Relaxed structures from a DFT study of interstitial H near the interface of SiO2 on 4H-SiC(1-100)

They can include metastable forms and reference structures, such as a clean host or a free molecule. Learned potentials proposed many of the starting structures, and made any amorphous part.

A periodic cell (C80H5O69Si112, charge +1), relaxed in r2SCAN:
266
Lattice="12.3112 0 0 0 10.0772 0 -0.1149 0.7693 25.09" pbc="T T T"
C 4.608 7.189 0.149
Si 7.632 5.158 0.2
Si 4.54 5.275 0.178
C 7.764 7.063 0.212
C 1.484 7.187 0.22
H 3.041 10.037 0.174
Si 1.486 5.293 0.307
Si 10.754 5.138 0.364
C 10.747 7.029 0.385
Si 6.101 2.685 1.138
Si 3.03 2.78 1.129
C 9.159 4.536 1.135
C 6.082 4.571 1.053
Si 3.059 7.763 1.129
Si 6.165 7.771 1.058
Si 9.189 2.691 1.231
Si 12.299 2.652 1.167
C 0.001 4.536 1.171
C 3.039 4.677 1.177
Si 9.217 7.757 1.206
Si 12.282 7.762 1.192
C 3.046 9.63 1.195
C 12.237 9.64 1.194
C 6.17 9.652 1.158
C 9.197 9.651 1.181
Si 1.504 0.194 2.047
Si 4.596 0.201 2.026
C 1.532 2.086 2.033
C 4.555 2.1 2.003
Si 7.667 0.187 2.094
Si 10.727 0.186 2.104
C 7.637 2.082 2.068
C 10.748 2.08 2.076
Si 3.05 5.249 2.948
Si 6.116 5.214 2.881
Si 9.186 5.209 2.925
C 3.056 7.137 2.912
C 6.153 7.114 2.852
C 12.293 7.101 2.944
Si 12.291 5.2 2.953
C 9.213 7.106 2.951
Si 1.518 2.705 3.822
Si 4.575 2.707 3.802
Si 7.656 2.703 3.833
Si 10.746 2.702 3.841
C 1.518 4.594 3.842
C 4.59 4.598 3.804
C 7.649 4.591 3.804
C 10.735 4.589 3.817
Si 1.519 7.747 3.829
Si 7.668 7.734 3.816
Si 10.753 7.731 3.842
Si 4.607 7.751 3.784
C 1.505 9.634 3.823
C 4.599 9.639 3.804
C 7.672 9.621 3.847
C 10.741 9.619 3.856
Si 3.053 0.182 4.703
Si 6.128 0.184 4.712
Si 9.207 0.179 4.739
Si 12.285 0.183 4.728
C 3.049 2.078 4.702
C 6.116 2.078 4.693
C 9.204 2.077 4.72
C 12.287 2.08 4.713
Si 1.511 5.224 5.62
Si 4.592 5.224 5.586
Si 7.663 5.223 5.591
Si 10.742 5.222 5.601
C 1.517 7.118 5.609
C 4.602 7.121 5.571
C 7.671 7.115 5.591
C 10.751 7.113 5.612
Si 3.047 2.702 6.477
Si 6.127 2.701 6.465
Si 9.212 2.703 6.497
Si 12.28 2.704 6.49
C 3.057 4.593 6.497
C 6.123 4.588 6.467
C 9.208 4.592 6.485
C 12.273 4.593 6.5
Si -0.026 7.74 6.506
Si 3.063 7.739 6.486
Si 6.137 7.742 6.476
Si 9.211 7.74 6.494
C -0.027 9.627 6.501
C 3.051 9.628 6.482
C 6.134 9.629 6.483
C 9.216 9.628 6.507
C 4.592 2.074 7.333
C 1.5 2.077 7.363
C 7.667 2.076 7.358
C 10.753 2.085 7.401
Si 1.51 10.259 7.38
Si 4.593 10.256 7.36
Si 7.674 10.26 7.377
Si 10.754 10.263 7.401
Si 6.126 5.22 8.239
C 6.148 7.113 8.247
Si 3.059 5.219 8.286
Si 9.212 5.224 8.268
Si 12.267 5.222 8.286
C -0.033 7.115 8.291
C 3.066 7.114 8.273
C 9.215 7.117 8.271
Si 1.491 2.694 9.134
Si 4.597 2.7 9.087
Si 7.667 2.703 9.128
C 7.66 4.59 9.103
Si 4.626 7.728 9.147
C 4.6 9.612 9.129
Si 10.755 2.71 9.192
C 1.494 4.584 9.155
C 4.612 4.589 9.173
C 10.732 4.601 9.215
Si 1.518 7.739 9.158
Si 7.679 7.744 9.156
Si 10.736 7.745 9.187
C 1.505 9.626 9.161
C 7.683 9.629 9.151
C 10.76 9.634 9.181
C 3.056 2.043 9.921
C 6.114 2.065 9.968
C 9.2 2.075 10.029
Si 3.064 10.223 10.015
Si 6.133 10.258 10.003
C -0.011 2.094 10.116
Si -0.02 10.268 10.088
Si 9.22 10.269 10.052
Si 1.49 5.231 10.923
Si 7.653 5.229 10.85
C 1.524 7.122 10.938
C 4.669 7.108 10.936
C 7.686 7.128 10.943
Si 4.654 5.215 10.987
Si 10.724 5.253 11.022
C 10.719 7.146 10.998
Si 3.041 2.694 11.618
Si 6.073 2.67 11.72
Si 9.214 2.68 11.801
C 3.039 4.582 11.754
C 9.129 4.556 11.78
Si 3.115 7.692 11.782
Si -0.024 7.76 11.814
Si 6.179 7.794 11.838
C 3.078 9.563 11.803
C 6.143 9.668 11.774
C 9.224 9.687 11.846
Si -0.011 2.75 11.935
C 6.213 4.545 11.867
C -0.04 4.645 11.935
Si 9.183 7.81 11.877
C -0.016 9.622 11.889
C 4.521 2.084 12.599
C 7.609 2.11 12.642
C 1.616 2.045 12.658
C 10.739 2.081 12.726
Si 1.571 10.219 12.689
Si 4.596 10.27 12.661
Si 7.653 10.322 12.684
Si 10.765 10.286 12.792
O 8.709 4.936 13.155
O 3.285 6.92 13.24
O 12.249 7.104 13.322
Si 7.166 4.441 13.525
Si 2.996 5.328 13.458
O 6.391 7.482 13.471
O 8.988 7.552 13.515
Si 0.091 5.505 13.614
H 10.666 2.473 13.75
O 7.315 2.83 13.897
O 2.128 2.513 13.963
Si 3.773 2.768 14.129
H 4.627 9.814 14.067
O 1.568 5.24 14.207
O 1.712 9.718 14.229
O 7.619 9.708 14.202
O 4.012 4.397 14.338
Si 7.668 8.078 14.334
O 10.822 9.814 14.373
O 11.388 5.094 14.809
O 6.681 5.119 14.879
O 4.208 2.071 15.498
O 2.804 7.738 15.735
Si 1.769 8.993 15.661
O 7.683 7.794 15.937
Si 11.204 9.403 15.888
O 0.248 8.504 15.985
Si 11.351 4.682 16.363
Si 6.125 5.157 16.386
O 11.036 3.096 16.463
O 5.091 6.406 16.457
O 9.993 8.669 16.651
O 11.543 0.607 16.805
Si 4.002 7.523 16.814
O 2.286 10.087 16.76
Si 4.22 2.837 16.92
O 5.515 3.776 16.97
O 2.987 3.874 17.101
O 0.462 4.939 17.146
O 10.152 5.454 17.116
O 4.637 9.021 17.099
Si 8.524 8.335 17.238
O 7.423 5.293 17.303
Si 11.731 2.031 17.457
O 0.966 2.428 17.707
Si 3.6 10.151 17.715
Si 1.558 3.934 17.822
O 4.183 1.572 17.944
Si 8.813 5.524 18.024
O 7.785 9.619 17.965
O 3.26 7.096 18.205
O 8.736 7.143 18.372
O 11.075 2.123 18.932
O 8.923 4.354 19.166
O 3.203 9.587 19.194
O 1.816 4.343 19.37
H 11.365 7.702 19.447
Si 3.394 8.011 19.53
Si 7.994 10.206 19.488
O 9.595 9.808 19.624
O 7.892 1.78 19.775
O 4.865 7.756 20.115
Si 8.569 3.237 20.322
O 11.688 8.122 20.264
Si 11.309 2.17 20.525
O 2.144 7.586 20.47
O 7.037 9.308 20.484
Si 10.616 9.469 20.793
Si 1.25 4.31 20.873
O 0.222 3.078 21.03
O 11.591 10.709 21.045
O 9.917 2.749 21.096
O 0.41 5.724 21.072
Si 0.737 7.287 21.125
Si 6.131 8.052 21.075
O 6.96 6.665 21.242
O 7.801 4.162 21.443
O 2.469 4.148 21.941
O 9.704 8.94 21.958
Si 7.815 5.63 22.171
O 9.265 6.412 22.331
O 0.555 8.036 22.5
O 5.478 8.324 22.517
Si 9.384 7.853 23.098
O 2.928 8.941 23.094
Si 2.763 4.512 23.499
Si 4.471 8.918 23.614
O 7.336 5.463 23.717
Si 1.404 8.829 23.657
O 0.778 10.339 23.686
O 4.966 10.482 23.729
O 4.116 5.414 23.75
O 7.648 0.888 23.856
O 10.495 0.865 23.882
O 1.479 5.454 23.874
O 8.005 8.219 23.898
H 10.692 5.499 24.04
O 10.669 8.11 24.049
Si 6.17 1.11 24.555
Si 11.978 1.051 24.578
Si 9.069 1.202 24.607
O 2.849 3.263 24.564
O 5.959 2.72 24.743
O -0.101 2.667 24.767
O 9.083 2.824 24.814

A periodic cell (C80H5O69Si112, charge -1), relaxed in r2SCAN:
266
Lattice="12.3112 0 0 0 10.0772 0 -0.1149 0.7693 25.09" pbc="T T T"
Si 7.561 5.199 0.213
C 10.524 7.029 0.174
C 1.392 7.15 0.224
H 2.961 9.975 0.182
Si 10.633 5.132 0.258
Si 4.475 5.245 0.26
Si 1.413 5.26 0.285
C 7.549 6.999 0.331
C 4.482 7.138 0.32
Si 6.028 2.637 1.119
Si 12.208 2.643 1.14
Si 2.956 2.75 1.125
C 6.011 4.519 1.071
C 9.098 4.521 1.131
C 12.205 4.537 1.121
Si 6.099 7.686 1.143
Si 9.016 7.691 1.11
Si 12.123 7.739 1.062
Si 9.112 2.68 1.211
C 2.946 4.638 1.202
Si 2.942 7.729 1.184
C 2.959 9.6 1.215
C 6.091 9.594 1.198
C 9.118 9.612 1.186
C 12.147 9.617 1.174
Si 1.409 0.172 2.033
Si 4.523 0.164 2.031
C 1.441 2.069 2.02
C 4.479 2.063 2.006
Si 7.597 0.155 2.091
Si 10.639 0.155 2.089
C 7.567 2.055 2.064
C 10.671 2.057 2.066
Si 6.047 5.193 2.885
Si 9.119 5.205 2.896
Si 12.197 5.189 2.909
C 9.136 7.097 2.932
C 12.175 7.088 2.869
Si 2.965 5.224 2.958
C 2.953 7.111 2.959
C 6.037 7.087 2.953
Si 1.438 2.69 3.807
Si 4.504 2.686 3.792
Si 7.588 2.687 3.817
Si 10.675 2.688 3.823
C 1.425 4.579 3.834
C 4.512 4.574 3.815
C 7.589 4.572 3.804
C 10.665 4.574 3.811
Si 1.408 7.727 3.802
Si 4.515 7.726 3.822
Si 7.595 7.706 3.814
Si 10.661 7.714 3.807
C 1.421 9.617 3.818
C 4.519 9.617 3.822
C 7.604 9.601 3.856
C 10.671 9.604 3.853
Si 2.975 0.166 4.695
Si 6.061 0.166 4.705
Si 9.141 0.163 4.73
Si 12.21 0.169 4.718
C 2.971 2.063 4.698
C 6.049 2.061 4.691
C 9.139 2.062 4.717
C 12.214 2.065 4.712
Si 1.441 5.212 5.606
Si 4.53 5.21 5.584
Si 7.61 5.21 5.579
Si 10.686 5.212 5.584
C 1.438 7.107 5.6
C 4.528 7.105 5.607
C 7.62 7.101 5.604
C 10.696 7.103 5.601
Si 2.985 2.693 6.467
Si 6.072 2.691 6.453
Si 9.159 2.693 6.485
Si 12.223 2.695 6.481
C 2.993 4.583 6.496
C 6.07 4.579 6.466
C 9.158 4.582 6.483
C 12.216 4.583 6.501
Si 2.994 7.728 6.484
Si 6.082 7.729 6.476
Si 9.162 7.729 6.487
Si 12.223 7.73 6.498
C 2.989 9.618 6.483
C 6.08 9.618 6.486
C 9.166 9.619 6.509
C 12.229 9.619 6.501
C 4.535 2.068 7.33
C 1.445 2.07 7.366
C 7.615 2.069 7.353
C 10.703 2.077 7.401
Si 4.539 10.248 7.351
Si 1.457 10.252 7.375
Si 7.626 10.252 7.368
Si 10.706 10.256 7.397
Si 6.088 5.216 8.229
Si 3.015 5.215 8.28
Si 9.178 5.22 8.258
Si 12.228 5.218 8.278
C 3.021 7.11 8.279
C 6.111 7.109 8.253
C 9.183 7.114 8.274
C 12.241 7.111 8.292
Si 1.454 2.693 9.132
Si 4.558 2.699 9.081
Si 7.631 2.702 9.116
C 7.625 4.59 9.097
Si 4.59 7.727 9.144
C 4.565 9.612 9.126
C 7.652 9.628 9.148
Si 10.722 2.707 9.186
C 1.457 4.583 9.157
C 4.577 4.589 9.17
C 10.701 4.598 9.212
Si 1.482 7.737 9.158
Si 7.647 7.742 9.151
Si 10.706 7.743 9.185
C 1.474 9.624 9.161
C 10.735 9.632 9.185
C 3.02 2.046 9.926
C 6.08 2.07 9.962
C 9.166 2.073 10.019
Si 3.033 10.225 10.013
Si 6.103 10.261 9.993
Si 9.195 10.269 10.045
C -0.04 2.095 10.125
Si -0.036 10.268 10.095
Si 7.637 5.235 10.84
Si 1.471 5.235 10.921
C 1.507 7.126 10.941
C 4.652 7.114 10.94
C 7.671 7.133 10.942
Si 4.636 5.22 10.982
Si 10.713 5.255 11.013
C 10.708 7.15 10.999
Si 3.023 2.699 11.625
Si 6.058 2.685 11.712
Si 9.2 2.686 11.783
C 3.023 4.592 11.751
C 9.121 4.56 11.756
Si 3.1 7.703 11.781
Si -0.035 7.766 11.819
Si 6.169 7.804 11.842
C 3.072 9.572 11.8
C 6.133 9.677 11.764
C 9.223 9.696 11.841
Si -0.021 2.754 11.947
C 6.203 4.558 11.869
C -0.051 4.65 11.939
Si 9.174 7.817 11.869
C -0.001 9.629 11.901
C 4.513 2.095 12.59
C 7.597 2.125 12.626
C 1.615 2.047 12.693
C 10.72 2.091 12.719
Si 1.594 10.214 12.739
Si 4.593 10.281 12.654
Si 7.648 10.338 12.664
Si 10.778 10.296 12.785
O 8.723 4.941 13.13
O 3.268 6.95 13.25
O 12.241 7.111 13.325
Si 7.184 4.458 13.527
Si 3.001 5.35 13.453
O 6.396 7.513 13.478
O 8.99 7.568 13.504
Si 0.093 5.513 13.62
H 10.637 2.477 13.745
O 7.314 2.843 13.885
O 2.152 2.539 13.983
Si 3.8 2.8 14.129
H 4.64 9.83 14.06
O 1.578 5.254 14.2
O 7.624 9.741 14.183
O 4.045 4.432 14.304
Si 7.684 8.112 14.333
O 1.873 9.707 14.271
O 10.946 9.839 14.35
O 11.424 5.099 14.828
O 6.797 5.165 14.893
O 4.314 2.141 15.486
Si 1.954 9.019 15.744
O 2.971 7.743 15.917
O 7.757 7.879 15.932
Si 11.358 9.442 15.868
O 0.414 8.572 16.008
Si 11.459 4.772 16.414
Si 6.335 5.212 16.437
O 5.308 6.465 16.506
O 10.154 8.622 16.515
O 11.088 3.202 16.569
O 11.611 0.692 16.743
O 2.48 10.113 16.835
Si 4.383 2.924 16.905
Si 4.25 7.592 16.938
O 5.708 3.817 16.959
O 3.187 4.008 17.056
O 0.617 5.006 17.113
O 10.322 5.644 17.137
O 4.859 9.12 17.081
Si 8.688 8.472 17.161
O 7.658 5.302 17.325
Si 11.926 2.096 17.405
O 1.185 2.481 17.362
Si 1.725 3.969 17.725
O 8.144 9.884 17.77
Si 3.826 10.219 17.759
O 4.343 1.67 17.932
Si 9.005 5.738 18.07
O 8.783 7.338 18.341
O 3.74 7.193 18.43
O 11.561 2.224 18.957
O 8.558 2.195 19.152
Si 8.608 10.618 19.172
O 1.973 4.205 19.301
O 9.214 4.767 19.347
O 3.553 9.683 19.266
O 10.119 9.982 19.325
Si 3.82 8.151 19.748
O -0.012 8.353 20.032
Si 8.94 3.4 20.207
O 5.33 8.062 20.368
O 7.623 10.307 20.391
Si 11.111 9.403 20.48
Si 11.618 2.209 20.569
O 2.578 7.704 20.678
Si 1.455 4.392 20.821
O 0.738 5.854 20.866
O 10.224 2.862 21.034
Si 0.997 7.455 20.975
H 7.764 9.589 21.032
O 11.81 0.679 21.077
O 0.462 3.163 21.147
O 7.959 3.855 21.432
O 6.608 6.02 21.421
O 10.138 8.607 21.463
Si 6.232 7.569 21.64
O 2.662 4.232 21.911
O 7.67 8.294 22.071
Si 7.798 5.258 22.238
O 9.146 6.202 22.157
Si 9.229 7.794 22.504
O 0.656 7.929 22.483
O 5.228 7.758 22.855
O 2.904 8.993 23.221
Si 2.782 4.505 23.503
Si 1.363 8.784 23.655
O 0.698 10.282 23.694
O 5.058 10.264 23.68
O 7.431 5.204 23.811
O 4.111 5.392 23.834
Si 4.404 8.764 23.776
O 7.621 0.784 23.869
O 10.433 0.83 23.867
O 1.458 5.396 23.868
O 10.084 8.146 23.861
H 10.594 5.407 23.962
Si 6.146 0.986 24.573
Si 11.908 1.027 24.556
Si 9.019 1.151 24.615
O 2.816 3.236 24.561
O 12.143 2.645 24.75
O 5.89 2.601 24.751
O 9.018 2.776 24.811

A periodic cell (C80H5O69Si112, charge -1), relaxed in HSE06:
266
Lattice="12.3112 0 0 0 10.0772 0 -0.1149 0.7693 25.09" pbc="T T T"
Si 7.56 5.194 0.23
C 10.516 7.027 0.182
C 1.388 7.148 0.24
H 2.959 9.97 0.197
Si 10.63 5.132 0.277
Si 4.471 5.244 0.275
Si 1.41 5.258 0.304
C 4.481 7.136 0.338
C 7.546 6.992 0.355
Si 6.026 2.632 1.135
Si 2.954 2.749 1.137
C 6.008 4.515 1.083
C 9.096 4.517 1.147
C 12.202 4.533 1.136
Si 9.015 7.685 1.131
Si 12.117 7.733 1.075
Si 12.205 2.638 1.155
Si 9.111 2.675 1.228
C 2.944 4.636 1.216
Si 2.939 7.725 1.2
Si 6.096 7.681 1.163
C 2.957 9.596 1.23
C 6.089 9.589 1.217
C 9.116 9.606 1.206
C 12.145 9.612 1.192
Si 1.407 0.168 2.046
Si 4.52 0.16 2.044
C 1.44 2.065 2.03
C 4.475 2.059 2.017
Si 7.595 0.152 2.107
Si 10.637 0.151 2.103
C 7.565 2.05 2.076
C 10.669 2.052 2.078
Si 6.045 5.19 2.893
Si 9.116 5.202 2.907
Si 12.196 5.185 2.919
C 9.136 7.093 2.946
C 12.173 7.084 2.879
Si 2.964 5.222 2.97
C 2.951 7.107 2.972
C 6.034 7.083 2.967
Si 1.436 2.687 3.813
Si 4.502 2.683 3.799
Si 7.587 2.684 3.826
Si 10.674 2.685 3.831
C 1.423 4.576 3.842
C 4.511 4.57 3.821
C 7.587 4.569 3.811
C 10.663 4.571 3.818
Si 1.405 7.723 3.81
Si 4.513 7.723 3.832
Si 7.593 7.702 3.823
Si 10.661 7.71 3.817
C 1.42 9.613 3.827
C 4.518 9.614 3.832
C 7.603 9.597 3.868
C 10.67 9.6 3.864
Si 2.973 0.163 4.7
Si 6.059 0.163 4.711
Si 9.14 0.16 4.736
Si 12.209 0.166 4.723
C 2.969 2.06 4.701
C 6.047 2.058 4.694
C 9.137 2.058 4.721
C 12.213 2.062 4.715
Si 1.44 5.209 5.611
Si 4.529 5.207 5.588
Si 7.61 5.208 5.583
Si 10.686 5.209 5.587
C 1.437 7.104 5.605
C 4.527 7.102 5.614
C 7.62 7.098 5.61
C 10.696 7.099 5.607
Si 2.984 2.69 6.466
Si 6.071 2.688 6.452
Si 9.159 2.69 6.485
Si 12.222 2.692 6.48
C 2.992 4.58 6.497
C 6.069 4.576 6.466
C 9.158 4.579 6.483
C 12.214 4.58 6.502
Si 2.992 7.725 6.487
Si 6.082 7.727 6.477
Si 9.162 7.726 6.489
Si 12.222 7.727 6.5
C 2.988 9.615 6.485
C 6.08 9.616 6.488
C 9.167 9.616 6.511
C 12.229 9.616 6.503
C 4.535 2.065 7.325
C 7.614 2.066 7.348
Si 4.538 10.246 7.348
C 1.444 2.067 7.361
C 10.703 2.075 7.398
Si 1.456 10.25 7.373
Si 7.626 10.25 7.365
Si 10.707 10.254 7.396
Si 6.088 5.215 8.226
Si 3.015 5.213 8.277
Si 9.178 5.218 8.254
Si 12.227 5.216 8.275
C 3.021 7.107 8.278
C 6.112 7.106 8.251
C 9.184 7.112 8.272
C 12.241 7.108 8.29
Si 1.453 2.69 9.124
Si 4.558 2.698 9.072
Si 7.631 2.701 9.107
C 7.625 4.588 9.089
Si 4.591 7.724 9.139
Si 7.648 7.741 9.145
C 4.565 9.609 9.119
C 7.654 9.626 9.141
Si 10.724 2.705 9.179
C 1.456 4.58 9.15
C 4.577 4.587 9.164
C 10.7 4.596 9.208
Si 1.481 7.735 9.153
Si 10.706 7.741 9.18
C 1.474 9.622 9.156
C 10.737 9.631 9.181
C 3.02 2.042 9.913
C 6.08 2.067 9.948
C 9.166 2.072 10.006
Si 3.034 10.223 10.003
Si 6.104 10.26 9.98
Si 9.197 10.269 10.035
C -0.039 2.093 10.115
Si -0.035 10.266 10.088
Si 7.638 5.234 10.828
Si 1.469 5.233 10.911
C 1.507 7.123 10.933
C 4.656 7.112 10.931
C 7.672 7.133 10.931
Si 4.637 5.219 10.969
Si 10.711 5.253 11.005
C 10.707 7.149 10.989
Si 3.023 2.697 11.608
Si 6.06 2.683 11.694
C 3.023 4.589 11.733
C 6.136 9.681 11.747
Si 9.2 2.686 11.767
C 9.119 4.563 11.754
Si 3.102 7.7 11.767
Si -0.035 7.763 11.807
Si 6.173 7.808 11.829
C 3.075 9.57 11.787
C 9.226 9.699 11.828
Si -0.017 2.75 11.931
C -0.052 4.647 11.927
C 6.204 4.556 11.852
Si 9.173 7.821 11.853
C 0.003 9.626 11.893
C 4.513 2.097 12.571
C 7.598 2.131 12.613
Si 4.595 10.285 12.635
Si 7.65 10.344 12.642
C 1.62 2.049 12.683
C 10.723 2.09 12.701
Si 1.6 10.214 12.728
Si 10.782 10.298 12.772
O 8.717 4.94 13.107
O 3.269 6.944 13.231
O 12.237 7.105 13.308
Si 2.998 5.348 13.43
Si 7.182 4.454 13.504
O 6.403 7.526 13.463
O 8.989 7.575 13.484
Si 0.094 5.512 13.606
H 10.641 2.474 13.726
O 7.32 2.841 13.856
O 2.152 2.542 13.952
H 4.649 9.84 14.041
Si 3.796 2.805 14.108
O 1.578 5.255 14.177
O 7.626 9.751 14.16
O 4.037 4.432 14.283
Si 7.689 8.127 14.311
O 1.891 9.712 14.258
O 10.954 9.851 14.339
O 11.438 5.102 14.826
O 6.775 5.159 14.864
O 4.31 2.153 15.466
Si 1.969 9.029 15.734
O 2.98 7.752 15.916
O 7.772 7.899 15.908
Si 11.369 9.454 15.855
O 0.428 8.593 15.994
Si 11.477 4.77 16.409
Si 6.336 5.212 16.413
O 5.314 6.467 16.501
O 10.169 8.633 16.504
O 11.109 3.201 16.555
O 11.621 0.7 16.731
O 2.501 10.117 16.825
Si 4.392 2.923 16.89
O 5.71 3.823 16.943
Si 4.259 7.595 16.933
O 3.191 3.993 17.064
O 0.631 5 17.112
O 10.339 5.629 17.141
Si 8.701 8.479 17.141
O 4.873 9.118 17.067
O 7.673 5.302 17.274
Si 11.93 2.098 17.405
O 1.187 2.481 17.398
Si 1.734 3.969 17.738
Si 3.848 10.219 17.746
O 8.16 9.887 17.758
O 4.374 1.665 17.908
Si 9.005 5.733 18.045
O 8.787 7.333 18.306
O 3.758 7.204 18.427
O 11.534 2.213 18.948
O 8.54 2.187 19.175
Si 8.591 10.612 19.174
O 1.989 4.229 19.308
O 9.179 4.766 19.327
O 3.58 9.692 19.254
O 10.095 9.977 19.355
Si 3.829 8.161 19.743
O -0.024 8.369 20.058
Si 8.926 3.409 20.205
O 5.325 8.056 20.386
O 7.579 10.274 20.361
Si 11.099 9.414 20.504
Si 11.606 2.223 20.556
O 2.572 7.734 20.66
Si 1.458 4.405 20.823
O 0.752 5.871 20.869
O 10.222 2.893 21.021
Si 1.001 7.472 20.98
H 7.744 9.583 21.02
O 11.792 0.699 21.08
O 0.456 3.178 21.117
O 7.958 3.87 21.436
O 6.603 6.027 21.448
O 10.14 8.62 21.499
Si 6.229 7.575 21.658
O 2.646 4.233 21.93
O 7.669 8.298 22.083
O 9.142 6.21 22.173
Si 7.798 5.266 22.253
Si 9.223 7.798 22.525
O 0.677 7.931 22.494
O 5.228 7.774 22.872
O 2.905 9.006 23.251
Si 2.774 4.508 23.522
Si 1.365 8.786 23.674
O 0.688 10.276 23.713
O 5.058 10.268 23.704
O 7.439 5.207 23.826
O 4.1 5.396 23.85
Si 4.404 8.772 23.799
O 7.62 0.784 23.895
O 10.428 0.827 23.895
O 1.452 5.394 23.89
O 10.068 8.133 23.889
H 10.589 5.407 23.981
Si 6.147 0.985 24.596
Si 11.903 1.023 24.577
Si 9.017 1.149 24.64
O 2.813 3.24 24.576
O 5.889 2.597 24.771
O 12.14 2.637 24.768
O 9.017 2.771 24.832
